DFT results

Compound  Case  Method  Remark  Result
a-In–Ga–Zn–O with cation ratio In:Ga:Zn = 4:1:1  Zn atom (bonded to 4 O; 2.95 Å from the defect) at an O vacancy with one H 3.2 Å away (charge -1; as H on metal; the missing O was bonded to 2 In, 1 Ga and 1 Zn; the metals nearest to the vacant site are Ga at 1.5 Å, In at 1.9 Å, In at 2.1 Å, Ga at 3.7 Å and In at 3.8 Å)  r2SCAN  such values missed their lab check; a learned potential made the glass; it may ionize in a larger cell; metals trap two of the electrons, and in HSE06 such forms are almost never as stable as charge +1; includes a lasting rearrangement of the glass; the sign means little, as η is near 1  quadrupole coupling C_Q of ⁶⁷Zn -17.5 MHz; field-gradient asymmetry η 0.94
amorphous indium-zinc oxide (1:5 In:Zn)  Zn atom (bonded to 4 O at 1.90 to 2.10 Å), defect-free, quenched sample 6  HSE06 on r2SCAN geometries  such values missed their lab check; a learned potential made the glass  quadrupole coupling C_Q of ⁶⁷Zn -25.3 MHz
a-In–Ga–Zn–O with cation ratio In:Ga:Zn = 1:2:1  Zn atom (bonded to 4 O; 3.54 Å from the defect) at interstitial H (charge -1; as a hydroxyl; nearest metals In at 2.6 Å, In at 2.6 Å, Ga at 2.7 Å, Ga at 2.8 Å and Ga at 3.0 Å)  r2SCAN  such values missed their lab check; a learned potential made the glass; metals trap two of the electrons, and in HSE06 such forms are almost never as stable as charge +1; includes a lasting rearrangement of the glass  quadrupole coupling C_Q of ⁶⁷Zn 10.8 MHz; field-gradient asymmetry η 0.72
a-In–Ga–Zn–O with cation ratio In:Ga:Zn = 1:3:2  Zn atom (bonded to 4 O; 3.00 Å from the defect) at interstitial H (charge -1; as a hydroxyl; nearest metals Ga at 2.3 Å, Zn at 2.5 Å, Zn at 3.0 Å, In at 3.2 Å and Zn at 3.4 Å)  LAK on r2SCAN geometries  such values missed their lab check; a learned potential made the glass; metals trap two of the electrons, and in HSE06 such forms are almost never as stable as charge +1  quadrupole coupling C_Q of ⁶⁷Zn 21.4 MHz
amorphous indium-zinc oxide (1:1 In:Zn)  Zn atom (bonded to 5 O; 3.00 Å from the defect) at interstitial H (charge +1; as a hydroxyl; nearest metals In at 2.4 Å, Zn at 2.4 Å, In at 2.7 Å, Zn at 2.7 Å and In at 2.7 Å)  r2SCAN  such values missed their lab check; a learned potential made the glass  quadrupole coupling C_Q of ⁶⁷Zn -34.1 MHz; field-gradient asymmetry η 0.65
a-In–Ga–Zn–O with cation ratio In:Ga:Zn = 3:2:1  Zn atom (neighbours O at 2.00, 2.05, 2.06 and 2.09 Å; H at 1.70 Å; nearest metal Ga at 3.07 Å; 1.7 Å from the defect) at interstitial H (charge -1; as H on metal; nearest metals Zn at 1.7 Å, Zn at 1.8 Å, Ga at 3.1 Å, Zn at 3.1 Å and Ga at 3.2 Å)  r2SCAN  such values missed their lab check; a learned potential made the glass; usually not the lowest form at this charge  quadrupole coupling C_Q of ⁶⁷Zn 17.4 MHz; field-gradient asymmetry η 0.52
amorphous gallium-zinc oxide (1:5 Ga:Zn)  Zn atom (bonded to 5 O at 1.98 to 2.30 Å), defect-free, quenched sample 3  r2SCAN  such values missed their lab check; a learned potential made the glass; the sign means little, as η is near 1  quadrupole coupling C_Q of ⁶⁷Zn -12.5 MHz; field-gradient asymmetry η 0.91
amorphous In-Zn oxide (In:Zn = 1:2)  Zn atom (bonded to 4 O; to 3 O without the defect; 3.73 Å from the defect) at an O vacancy holding two H (charge 0; as two H on metals; the missing O was bonded to 2 In and 1 Zn; nearest metals Zn at 1.8 Å, In at 1.9 Å, In at 2.4 Å, In at 3.1 Å and Zn at 3.6 Å)  HSE06 on r2SCAN geometries  such values missed their lab check; a learned potential made the glass  quadrupole coupling C_Q of ⁶⁷Zn 45.4 MHz
amorphous indium-zinc oxide (2:1 In:Zn)  Zn atom (bonded to 4 O; 3.39 Å from the defect) at an O vacancy holding two H (charge +2; as one H on metal and a hydroxyl; the missing O was bonded to 4 In; nearest metals In at 1.9 Å, In at 2.0 Å, In at 2.4 Å, In at 2.6 Å and In at 3.3 Å)  r2SCAN  such values missed their lab check; a learned potential made the glass; includes a lasting rearrangement of the glass  quadrupole coupling C_Q of ⁶⁷Zn 14.6 MHz; field-gradient asymmetry η 0.78
amorphous In-Ga-Zn oxide (In:Ga:Zn = 2:1:3)  Zn atom (bonded to 4 O; to 5 O without the defect; 2.13 Å from the defect) at interstitial H (charge -1; as a hydroxyl; nearest metals Zn at 2.1 Å, Zn at 2.3 Å, Zn at 2.4 Å, In at 2.5 Å and In at 2.7 Å)  r2SCAN  such values missed their lab check; a learned potential made the glass; the structure isn't a minimum in HSE06; metals trap two of the electrons, and in HSE06 such forms are almost never as stable as charge +1; includes a lasting rearrangement of the glass  quadrupole coupling C_Q of ⁶⁷Zn -19.2 MHz; field-gradient asymmetry η 0.80
a-In–Ga–Zn–O with cation ratio In:Ga:Zn = 2:1:2  Zn atom (neighbours O at 1.87, 1.94 and 2.01 Å; H at 1.62 Å; nearest metal Zn at 2.70 Å; 1.62 Å from the defect) at an O vacancy holding two H (charge 0; as two H on metals; the missing O was bonded to 2 In and 1 Zn; nearest metals Zn at 2.0 Å, In at 2.1 Å, Zn at 2.9 Å, In at 3.1 Å and Zn at 3.4 Å)  LAK on r2SCAN geometries  such values missed their lab check; a learned potential made the glass; includes a lasting rearrangement of the glass  quadrupole coupling C_Q of ⁶⁷Zn 12.2 MHz; field-gradient asymmetry η 0.22
amorphous In-Ga-Zn oxide (In:Ga:Zn = 1:3:6)  Zn atom (bonded to 4 O; 2.35 Å from the defect) at interstitial H (charge -1; as a hydroxyl; nearest metals Zn at 2.3 Å, Zn at 2.5 Å, Ga at 2.6 Å, Ga at 2.6 Å and Zn at 2.7 Å)  LAK on r2SCAN geometries  such values missed their lab check; a learned potential made the glass; it may ionize in a larger cell; metals trap two of the electrons, and in HSE06 such forms are almost never as stable as charge +1  quadrupole coupling C_Q of ⁶⁷Zn 27.2 MHz
amorphous In-Zn oxide (In:Zn = 1:3)  Zn atom (bonded to 4 O; 2.71 Å from the defect) at an O vacancy holding two H (charge +2; as one H on metal and a hydroxyl; the missing O was bonded to 4 Zn; nearest metals Zn at 1.9 Å, Zn at 1.9 Å, Zn at 2.1 Å, Zn at 3.2 Å and Zn at 3.4 Å)  LAK on r2SCAN geometries  such values missed their lab check; a learned potential made the glass; the sign means little, as η is near 1  quadrupole coupling C_Q of ⁶⁷Zn -19.2 MHz
amorphous In-Ga-Zn oxide (In:Ga:Zn = 5:1:6)  Zn atom (bonded to 4 O; 3.30 Å from the defect) at an O vacancy (charge 0; the missing O was bonded to 2 In and 1 Ga; nearest metals In at 1.6 Å, Ga at 1.7 Å, In at 2.4 Å, Zn at 3.3 Å and In at 3.6 Å)  HSE06 on r2SCAN geometries  such values missed their lab check; a learned potential made the glass; it may ionize in a larger cell  quadrupole coupling C_Q of ⁶⁷Zn 31.7 MHz
amorphous Ga-Zn oxide (Ga:Zn = 1:1)  Zn atom (bonded to 4 O; 3.98 Å from the defect) at interstitial H (charge -1; as H on metal; nearest metals Zn at 1.7 Å, Zn at 1.7 Å, Zn at 2.8 Å, Zn at 3.1 Å and Ga at 3.2 Å)  r2SCAN  such values missed their lab check; a learned potential made the glass; usually not the lowest form at this charge; the sign means little, as η is near 1  quadrupole coupling C_Q of ⁶⁷Zn 17.9 MHz; field-gradient asymmetry η 0.93
a-In–Ga–Zn–O with cation ratio In:Ga:Zn = 1:1:4  Zn atom (neighbours O at 1.89, 1.90 and 1.91 Å; nearest metal Ga at 3.16 Å; 2.19 Å from the defect) at an O vacancy (charge +2; the missing O was bonded to 2 In and 2 Zn; nearest metals Zn at 2.2 Å, Zn at 2.2 Å, Ga at 2.7 Å, In at 2.8 Å and In at 2.9 Å)  LAK on r2SCAN geometries  such values missed their lab check; a learned potential made the glass  quadrupole coupling C_Q of ⁶⁷Zn 52.6 MHz; field-gradient asymmetry η 0.25
amorphous gallium-zinc oxide (2:1 Ga:Zn)  Zn atom (bonded to 4 O; 2.98 Å from the defect) at an O vacancy holding two H (charge +2; as one H on metal and a hydroxyl; the missing O was bonded to 2 Ga and 1 Zn; nearest metals Ga at 1.8 Å, Ga at 1.9 Å, Zn at 3.2 Å, Ga at 3.4 Å and Ga at 3.5 Å)  HSE06 on r2SCAN geometries  such values missed their lab check; a learned potential made the glass  quadrupole coupling C_Q of ⁶⁷Zn 22.0 MHz
amorphous gallium-zinc oxide (1:2 Ga:Zn)  Zn atom (bonded to 4 O; 3.22 Å from the defect) at an O vacancy holding one H (charge +1; as H on metal; the missing O was bonded to 1 Ga and 3 Zn; nearest metals Zn at 1.8 Å, Zn at 1.9 Å, Zn at 2.8 Å, Ga at 3.0 Å and Zn at 3.2 Å)  r2SCAN  such values missed their lab check; a learned potential made the glass; includes a lasting rearrangement of the glass  quadrupole coupling C_Q of ⁶⁷Zn -16.1 MHz; field-gradient asymmetry η 0.46
a-In–Ga–Zn–O with cation ratio In:Ga:Zn = 1:4:1  Zn atom (bonded to 4 O at 1.92 to 2.24 Å), defect-free, quenched sample 6  r2SCAN  such values missed their lab check; a learned potential made the glass  quadrupole coupling C_Q of ⁶⁷Zn 47.6 MHz; field-gradient asymmetry η 0.55
amorphous gallium-zinc oxide (5:1 Ga:Zn)  Zn atom (bonded to 4 O; 3.02 Å from the defect) at interstitial H (charge -1; as H on metal; nearest metals Ga at 1.6 Å, Ga at 2.3 Å, Ga at 2.8 Å, Ga at 2.9 Å and Zn at 3.0 Å)  HSE06 on r2SCAN geometries  such values missed their lab check; a learned potential made the glass; usually not the lowest form at this charge; the sign means little, as η is near 1  quadrupole coupling C_Q of ⁶⁷Zn 11.6 MHz
amorphous indium-zinc oxide (5:1 In:Zn)  Zn atom (bonded to 4 O and 1 H; to 4 O without the defect; 2.16 Å from the defect) at an O vacancy holding two H (charge 0; as two H on metals; the missing O was bonded to 3 In; nearest metals In at 2.0 Å, In at 2.1 Å, In at 2.2 Å, In at 3.3 Å and Zn at 3.3 Å)  r2SCAN  such values missed their lab check; a learned potential made the glass  quadrupole coupling C_Q of ⁶⁷Zn 24.7 MHz; field-gradient asymmetry η 0.37
a-In–Ga–Zn–O with cation ratio In:Ga:Zn = 10:1:1  Zn atom (bonded to 3 O; to 4 O without the defect; 2.74 Å from the defect) at an O vacancy holding one H (charge +1; as H on metal; the missing O was bonded to 3 In and 1 Zn; nearest metals In at 2.2 Å, In at 2.3 Å, Zn at 2.7 Å, In at 2.7 Å and Zn at 3.6 Å)  r2SCAN  such values missed their lab check; a learned potential made the glass  quadrupole coupling C_Q of ⁶⁷Zn 48.3 MHz; field-gradient asymmetry η 0.24
a-In–Ga–Zn–O with cation ratio In:Ga:Zn = 3:1:1  Zn atom (neighbours O at 1.99, 2.01 and 2.04 Å; H at 1.63 Å; nearest metal Zn at 3.16 Å; 1.63 Å from the defect) at interstitial H (charge -1; as H on metal; nearest metals Zn at 1.6 Å, In at 2.3 Å, In at 2.6 Å, Zn at 3.7 Å and Ga at 3.7 Å)  HSE06 on r2SCAN geometries  such values missed their lab check; a learned potential made the glass; usually not the lowest form at this charge; includes a lasting rearrangement of the glass; the sign means little, as η is near 1  quadrupole coupling C_Q of ⁶⁷Zn -12.8 MHz; field-gradient asymmetry η 0.87